[r2SCAN+rVV10] Tb5S7 (C2/m), (31-1) surface: E_vac − EF = 2.95 eV
[r²SCAN] ZrFe3Si2 (#191), (30-31) face: E_vac − EF = 4.12 eV
[r²SCAN] TaNiP2 (#62), (001) face, spin polarization neglected: E_vac − EF = 5.26 eV
[r²SCAN] Ba2Zn3In5 (#72), (021) face: E_vac − EF = 3.52 eV
[r²SCAN] ReRu3 (#194), (0001) face: E_vac − EF = 4.87 eV
[r²SCAN] Ti3Ru4Si (#166), (12-38) face: E_vac − EF = 3.86 eV
[r²SCAN] MnCu3 (#221), (111) face: E_vac − EF = 4.57 eV
[r²SCAN] Ti3Co4Zn (#166), (11-20) face: E_vac − EF = 4.38 eV